DFT results

Crystal, Space group, Theory, Result
CuPt-ordered In0.5Ga0.5Sb, -, r²SCAN+rVV10, 400–700 nm absorption cross section per volume of a sphere in water in the small-particle limit 7.9 μm²/μm³; 700–1350 nm absorption cross section per volume of a sphere in water in the small-particle limit 1.4 μm²/μm³
CaLiP, Pnma, r2SCAN, bandgap pressure coefficient α_P -62.5 meV/GPa; calculated band-gap deformation potential dE_g/d ln V 3.02 eV; calculated hydrostatic deformation potential of the lowest direct gap (dE/d ln V) 3.02 eV; bulk modulus B 48.4 GPa
TlBa2ReO6, R-3, r²SCAN+SOC, valence-band spin splitting Δ_v 0.00 meV; VB spin-splitting coefficient α 0.00 eV Å; conduction-band spin splitting 0.00 meV; linear spin-splitting coefficient of the conduction band 0.00 eV Å
Ir3Rh2La2B4, Fmmm, r2SCAN, E_f -0.8 eV atom⁻¹